First-principles data

When a pair made of a lithium substitutional on aluminum and a titanium substitutional on aluminum in w-AlN (charge 0, spin 1/2, about Cs symmetry, nucleus: N with 4 Al at 1.89 to 1.91 Å, 2.88 Å from the atom with the most spin, mean of 2 alike) is calculated with DFT-HSE06, the smallest-magnitude principal value of the ¹⁴N hyperfine tensor is 1.10 MHz, the nitrogen-14 hyperfine interaction tensor eigenvalue with the middle absolute value is 1.14 MHz, the A(¹⁴N) principal value (largest in magnitude) is 8.52 MHz and the core polarisation term of the ¹⁴N isotropic HFCC is -2.29 MHz.

When a Cl atom (in Cl4HMo; bonded to Mo; 2.3 Å above the adsorbate-free surface's top heavy atom; one of 3 alike) of reacted MoOCl4 (split into Cl4Mo (on H) and O (on Si)) on hydrogen-passivated Si(100)-2×1 surface with a single H on every dimer atom (adsorbate coverage of 0.85 per nm²) is calculated with r2SCAN+rVV10 (remark: other products may be lower), the r(Cl-Mo) is 2.26 Å.

We ran PBEsol ΔSCF on r2SCAN geometries on a pair made of a cadmium substitutional on indium and a sulfur substitutional on phosphorus in cubic InP (F$\bar{4}$3m) (charge 0, atom: P with 1 Cd at 2.52 Å and 3 In at 2.53 to 2.54 Å, 2.5 Å from the defect) (remark: such values missed their lab check, which had only other elements; one k-point can split like atoms by about 0.3 eV) and found that its ΔE$_{B}$(P 2p) relative to the perfect crystal is -0.21 eV.

When the reactant complex of the gas-phase ligand exchange Ir(acac)3 + AlH3 → IrH(acac)2 + AlH2(acac) (singlet; acac: acetylacetonate) is calculated with ωB97X-D3(BJ), the distance between the Ir and O atoms whose bond is broken in the reaction is 2.03 Å, the Ir-O Mayer bond order (bond broken by the reaction) is 0.90, the distance between the Al and H atoms whose bond is broken in the reaction is 1.59 Å, the Al-H Mayer bond order (bond broken by the reaction) is 0.96, the Ir–H separation for the bond created by the reaction is 3.52 Å and the Mayer bond order of the Ir–H bond formed in the reaction is 0.00.

When N on B's site next to a vacancy of B in h-BN (P63/mmc) (at the measured lattice, charge 0, spin 1/2, about Cs symmetry, nucleus: N with 3 N at 1.23 to 1.39 Å, part of the defect, 3.92 Å from the atom with the most spin) is calculated with DFT-HSE06, the smallest-magnitude principal value of the ¹⁴N hyperfine tensor is -0.23 MHz, the nitrogen-14 hyperfine interaction tensor eigenvalue with the middle absolute value is -0.63 MHz, the A(¹⁴N) principal value (largest in magnitude) is -0.97 MHz and the core polarisation term of the ¹⁴N isotropic HFCC is 0.06 MHz.

We ran HSE06 on r2SCAN geometries on Ag interstitial at the 90° Shockley partial dislocation in Ge (Fd$\bar{3}$m) (Burgers vector 1/6⟨112⟩, line along ⟨110⟩, glide plane (111), core structure: glide set, with the double-period reconstruction, one defect per 16.1 Å of line) (remark: the same calculation in r2SCAN missed its lab check in Si; an electronic state is unsure) and found that its defect–dislocation binding energy at E$_{F}$ = E$_{V}$ + 0.04 eV, positive for attraction is 0.91 eV and its defect–dislocation binding energy at E$_{F}$ = E$_{V}$ + 0.61 eV, positive for attraction is 1.09 eV.

When the aqueous cleavage of the Si-Ge bond of Si(OH)2-Ge on an edge of a ten-atom cage cut from silicon and capped with H, as on a (100) face, with Si elsewhere (a cluster model of SiGe) by OH⁻ (3 further explicit waters, etchant at 1 mol/L, associative path) is calculated with r2SCAN-D4/SMD//B3LYP-D4 (remark: this method missed its lab check; ωB97M-V's barriers for Ge and SiGe are far above those from measured etch rates), the Gibbs free energy barrier at 25 °C (largest rise from the reactants or any preceding minimum) is 60.8 kJ mol⁻¹ and the log10 of the Eyring rate constant per bond (s⁻¹) at 25 °C and 1 M etchant is 2.1.

When a tungsten substitutional on magnesium in normal spinel MgAl$_{2}$O$_{4}$ (using elemental reference phases for the atomic chemical potentials) is calculated with r2SCAN with HSE06 band edges (remark: not checked against measurements), the formation energy ΔE$_{f}$ with the Fermi level at the center of the bandgap is 6.20 eV and the favoured charge state with the Fermi energy at the middle of the band gap is 2 e.

When the reaction of aqueous OH⁻ with Si(SiH$_{3}$)$_{3}$-Cl (a cluster model of Si after halogen etching) that breaks the Si-Cl bond (associative pathway, 4 additional explicit waters, etchant concentration 1 mol/L) is calculated with r2SCAN-D4/SMD//B3LYP-D4 (remark: this method missed its lab check; in ωB97M-V/SMD it lies below a neighboring minimum, so is no barrier from that side), the G(TS2) − ΣG(isolated reactants) for Si–Cl bond breaking with 2 H transfers at 25 °C is 3.9 kJ mol⁻¹.

We ran r2SCAN ΔSCF on r2SCAN+rVV10 geometries on an F atom (in CF2; bonded to C; one of 2 alike) of reacted CF2 (turned into CF3 (with F from the slab, on Si)) on low-cristobalite SiO$_{2}$(101) with surface fluorine at an areal density of 4.9 nm⁻² (adsorbate coverage of 0.61 per nm²) (remark: its lab check passed, but had no case like this; other products may be lower) and found that its E$_{B}$(F 1s) (adsorbate-free surface E$_{vac}$ = 0, calibrated to one experimental line) is 693.67 eV.

When the gas-phase ion-pair formation e⁻ + CrO2(NEtMe)2 → CrO2(NEtMe)⁻ + NEtMe⁺ (rearranged) + e⁻ is calculated with ωB97M-V//ωB97X-D3(BJ) (remark: not checked against measurements; far from the other functionals; the double hybrid and the other functionals disagree), the E$_{th}$ (thermochemical, 0 K) is 5.11 eV.

We ran DFT-HSE06 on a pair made of a carbon substitutional on oxygen and a zirconium substitutional on aluminum in α-Al$_{2}$O$_{3}$ (ground-state structure at each charge state q) (remark: not checked against measurements) and found that its ΔE^f (q = -1, E$_{F}$ = E$_{v}$, hydrostatic, ΔV/V$_{0}$ = -1.5%) is 428 meV, its ΔE^f (q = -1, E$_{F}$ = E$_{v}$, hydrostatic, ΔV/V$_{0}$ = +1.5%) is -419 meV, its change in defect formation energy at -2% biaxial strain in the (001) plane for charge state -1, with the Fermi level at the VBM is 956 meV, its change in defect formation energy at +2% biaxial strain in the (001) plane for charge state -1, with the Fermi level at the VBM is -1121 meV, its ΔE$_{form}$ (-1% strain, uniaxial stress ∥ [100], q = -1, E$_{F}$ at VBM, most stable orientation) is 153 meV and its ΔE$_{form}$ (+1% strain, uniaxial stress ∥ [100], q = -1, E$_{F}$ at VBM, most stable orientation) is -210 meV.

We ran DFT-r2SCAN on an O atom (bonded to 1 In, 1 Ga and 1 Zn; 3.25 Å from the defect) at two interstitial H from a split H2 (charge 0; as one H on metal and a hydroxyl; the metals nearest to either H are Zn at 1.7 Å, Zn at 1.8 Å, In at 2.7 Å, Zn at 2.7 Å and Zn at 2.7 Å) in amorphous indium gallium zinc oxide with an atomic ratio of In:Ga:Zn = 5:1:6 (remark: such values missed their lab check; a learned potential made the glass) and found that its ¹⁷O NMR quadrupolar coupling parameter C_Q is 4.95 MHz and its quadrupolar asymmetry is 0.59.

We ran PBEsol on HSE06 geometries on P on C's site next to interstitial O in 4H-SiC (P63mc) (4H polytype, charge 0, spin 1/2, on the quasi-cubic site of C, about C1 symmetry, nucleus: Si with 4 C at 1.88 to 1.90 Å, 2.69 Å from the atom with the most spin) (remark: this charge is never the stable one; probably depends on the cell's size; sensitive to the k-mesh) and found that its atomic spin population (Voronoi partitioning) is 0.038 electrons.

We ran r2SCAN on HSE06 geometries on a tungsten interstitial defect in α-GaN (charge +1, spin 1/2, about Cs symmetry, nucleus: N with 3 Ga at 1.96 to 2.00 Å and 1 W at 2.15 Å, 2.15 Å from the atom with the most spin, mean of 2 alike) (remark: in a test radical the isotropic part was over 25% off the all-electron value) and found that its isotropic part of the nitrogen-14 hyperfine tensor is 7.34 MHz and its ¹⁴N dipolar HFCC A$_{dip}$ (A∥ = A$_{iso}$ + 2A_dip) is 3.54 MHz.

When a Ga atom (bonded to 4 O and 1 H; to 4 O without the defect; 2.16 Å from the defect) at interstitial H (charge -1; as H on metal; nearest metals Ga at 1.8 Å, In at 1.9 Å, Ga at 2.2 Å, Ga at 3.2 Å and Ga at 3.3 Å) in amorphous indium gallium zinc oxide with an atomic ratio of In:Ga:Zn = 1:4:1 is calculated with DFT-r2SCAN (remark: not checked against measurements; a learned potential made the glass; usually not the lowest form at this charge; includes a lasting rearrangement of the glass; without the cell's charged background, about 0.2 eV higher per unit of positive charge; with the core hole its sign may differ), the initial-state Ga 1s core-level shift (CLS) from the mean Ga binding energy in the defect-free film is 0.30 eV and the change in the atom's initial-state Ga 1s binding energy on introducing the defect is 0.16 eV.

When polar orthorhombic (Pca21) Hf0.25Zr0.75O2 with Ga on 12.5% of the cation sites and compensating vacancies on 3.12% of the O sites (stress-free, one quasi-random Zr21Hf7Ga4O62 cell) is calculated with DFT-PBEsol (remark: not checked against measurements; the polar phase is strongly distorted; uncertain, as one strain is very soft), the bulk modulus K (VRH) is 182 GPa and the shear modulus (Voigt–Reuss–Hill average) is 76 GPa.

When non-polar orthorhombic (Pbcn) Hf0.5Zr0.5O2 with Al on 6.25% of the cation sites and Ta on 6.25% of the cation sites (clamped to the polar phase's (001) plane at 0% biaxial strain, in its own lowest orientation, one quasi-random Hf14Zr14Al2Ta2O64 cell) is calculated with DFT-PBEsol (remark: not checked against measurements), the short lattice constant of the pseudocubic cell is 4.996 Å, the length of the middle pseudocubic axis is 5.243 Å and the max(a$_{pc}$, b$_{pc}$, c$_{pc}$) is 5.559 Å.

We ran optB88-vdW//rev-vdW-DF2 on *SiHCl → *SiH + *Cl on the Co/Si-terminated CoSi$_{2}$(110) facet (remark: not checked against measurements) and found that its reaction energy E$_{rxn}$, non-interacting separate adsorbates is -0.25 eV.

We ran DD-PBE0 on HSE06 geometries on a pair made of a fluorine substitutional on oxygen and a lutetium substitutional on hafnium in monoclinic HfO$_{2}$ (P2$_{1}$/c) (charge -1, spin 1/2, on the O site with 3 Hf at a mean 2.08 Å, about C1 symmetry, nucleus: Hf with 7 O at 2.04 to 2.26 Å, 5.65 Å from the atom with the most spin) (remark: hardly checked against measurements for such a metal; the orbital term is left out, and may be large; the isotropic part lacks core polarization) and found that its ¹⁷⁷Hf isotropic hyperfine parameter a$_{iso}$ is 18.1 MHz and its ¹⁷⁷Hf dipolar HFC A$_{dip}$ (A∥ = A$_{iso}$ + 2A_dip) is -0.45 MHz.

We ran r2SCAN ΔSCF on r2SCAN+rVV10 geometries on a surface O atom (bonded to 3 Zn, and to Zr of the adsorbate; 0.3 Å above the adsorbate-free surface's top heavy atom) beside the adsorbed product of the step Zr(NMe2)4 → Zr(NMe2)3* + NMe2* on clean wz-ZnO(10$\bar{1}$0) surface (adsorbate coverage of 0.75 per nm²) (remark: its lab check passed, but had no case like this; the product may have lower forms) and found that its E$_{B}$(O 1s) (adsorbate-free surface E$_{vac}$ = 0, calibrated to one experimental line) is 535.72 eV, its O 1s core-level shift with respect to the substrate line is 0.25 eV, its O 1s XPS shift due to initial-state effects, measured from the substrate's own peak is 0.47 eV and its final-state relaxation term in BE(O 1s) − BE(substrate O 1s) is -0.22 eV.

When subsurface interstitial F under the Ru(10-10) surface (1.4 F atoms/nm², most stable site up to 2.15 Å deep) is calculated with rev-vdW-DF2 (remark: a host atom moved far off its site), the vibrational wavenumber of F in the frozen host (lowest of its three modes) is 225 cm-1, the F vibrational frequency (second highest of three modes, frozen lattice) is 227 cm-1 and the frequency ν of the stiffest of the three localized F modes with the host held fixed is 404 cm-1.

When the conversion of surface-bound HCHO to surface-bound CH$_{2}$ and one O adatom on Ir(111) with acac preadsorbed at an areal density of 3.1 nm⁻² (1.61 nm² cell, acac: acetylacetonate) is calculated with optB88-vdW//rev-vdW-DF2 (remark: the same calculation in rev-vdW-DF2 missed its lab check on clean surfaces' barriers; the layer has a lower arrangement that the search missed; the barrier may be too high, as the path starts above the reactants' lowest state; the search may have missed a lower arrangement of the layer), the transition-state level on the energy profile, with the gas-phase reactant as zero is 0.79 eV.

We ran HSE06 ΔSCF on r2SCAN geometries on an O atom (neighbours Ga at 1.93 Å (which has 4 O), Ga at 1.94 Å (4 O), Zn at 2.03 Å (4 O), Ga at 2.09 Å (5 O); 3.52 Å from the defect) at an O vacancy holding one H (charge +1; as H on metal; the missing O was bonded to 3 Ga; nearest metals Ga at 1.6 Å, Ga at 2.7 Å, Ga at 3.2 Å, Ga at 3.4 Å and Zn at 3.4 Å) in amorphous Ga-Zn oxide (Ga:Zn = 2:1) (remark: not checked against measurements; a learned potential made the glass; without the cell's charged background, about 0.2 eV higher per unit of positive charge) and found that its O 1s core-level binding energy shift relative to the O average in the defect-free film is 0.10 eV.

When a single Ag adatom on uncoated RuO$_{2}$(110) is calculated with transition-state theory on RPBE with rev-vdW-DF2's prefactor (remark: the same calculation in r2SCAN+rVV10 missed its lab check on barriers; the search for paths was incomplete; the slab's magnetism may be an artefact; only a scale, as the barrier is under 3 kT), the k$_{hop}$ per path along the easiest direction (T = 100 °C) is 2.2e+11 s⁻¹, the k$_{hop}$ per path along the easiest direction (T = 250 °C) is 4.5e+11 s⁻¹ and the k$_{hop}$ per path along the easiest direction (T = 400 °C) is 6.6e+11 s⁻¹.

We ran transition-state theory with Eckart tunneling on ωB97M-V//ωB97X-D3(BJ) on the gas-phase proton-transfer reaction TaHF$_{4}$ + H$_{2}$ → TaH$_{2}$F$_{3}$ + HF (remark: this method missed its lab check on rates) and found that its log10 P$_{rxn}$ (per collision, T = 100 °C, high-pressure limit) is -25.7, its log10 P$_{rxn}$ (per collision, T = 200 °C, high-pressure limit) is -21.0, its log10 P$_{rxn}$ (per collision, T = 300 °C, high-pressure limit) is -17.9 and its log10 P$_{rxn}$ (per collision, T = 400 °C, high-pressure limit) is -15.7.

We ran RPBE on rescaled r2SCAN geometries on the interstitial-substitutional C-S pair (S on the Mo site) in Mo (Im$\bar{3}$m) (108-site cell, 2.79 Å separation, no common host neighbours, C with 5 Mo neighbours) (remark: not checked against measurements; the interaction reaches far, so further shells and periodic images may matter; may not be converged with the k-mesh) and found that its binding energy (positive for attraction) is 0.042 eV.

When an O atom (bonded to 3 Al at 1.78 to 2.06 Å; 2.2 Å from the defect's centre; 5.4 Å into the amorphous Al2O3 from the other interface) at interstitial H (charge +1; 4.2 Å into the amorphous Al2O3 from the interface) in a stack of amorphous Al2O3 on bixbyite In2O3(001) is calculated with HSE06 ΔSCF (remark: atoms' shifts narrowly missed their lab check; one small model of the interface; includes a wider rearrangement of the stack; includes this model's interface dipole), the core-level O 1s binding-energy shift (relative to the mean line inside the bixbyite In2O3 without the defect) is 1.44 eV.

We ran HSE06-D3(BJ)//r2SCAN+rVV10 on the reaction Zr* + 4 F* + 3 SiCl4(g) → Zr vacancy + ZrFCl3(g) + 3 SiFCl3(g) at a top Zr atom (originally bonded to 6 F; already out on the surface, 6.4 Å from its lattice site) on fluorinated monoclinic ZrO2(-111), with 18.0 F per nm² (in a rebuilt form of the surface, 1.33 nm² cell) (remark: r2SCAN+rVV10 missed its lab check on which materials etch; the surface has many rebuilt forms, and lower ones may exist; the surface is metastable, as it has a lower form) and found that its total reaction energy per atom removed is 1.59 eV.

When the reaction Ti-O + HBr → Ti-Br + H-O of one molecule with one Ti-O bond in TiO$_{2}$ with an amorphous structure (product of attack on a representative 1.77 Å Ti–O bond, attacked Ti initially coordinated by 6 O, leaving O by 2 Ti at 155° to that bond) is calculated with r2SCAN+rVV10 (remark: a learned potential made the glass; other bonds change too; the molecule splits at another bond first; the attacked bond doesn't fully break), the interatomic distance from the attacked Ti center to the leaving-group O is 1.98 Å, the Ti–Br distance (attacked atom to the molecule's Br) is 2.57 Å, the distance d(Br–H) between the molecule's Br and the H being transferred is 3.52 Å and the d(O_leaving–H_transferred) is 1.00 Å.

We ran r2SCAN+rVV10 on an F atom (in F5Mo; bonded to Mo; F-Mo 1.85 Å; one of 2 alike) of reacted MoF6 (split into F5Mo (on O and W) and F (on W)) on W(110)-(2×1) with 0.5 ML of O in threefold hollow sites (adsorbate coverage of 0.88 per nm²) (remark: other products may be lower) and found that its height above the topmost non-hydrogen atom of the adsorbate-free surface is 2.8 Å.

When the reaction Si-H + HBr → Si-Br + H2 of one molecule with one Si-H bond in Si-rich a-SiN:H with 13 at.% H (Si$_{52}$N$_{56}$H$_{16}$ model) (at one 1.48 Å Si–H bond selected for a low transition-state energy, attacked Si coordinated by 1 H and 3 N, leaving H by 1 Si) is calculated with PBE0-D3(BJ) on r2SCAN+rVV10 geometries (remark: the same calculation in r2SCAN+rVV10 missed its lab check on reaction energies; the glass is a bond-switching model), the ΔE$_{r}$ (free gas + empty glass → reacted glass + free gaseous byproduct, < 0 if favorable) is -0.75 eV.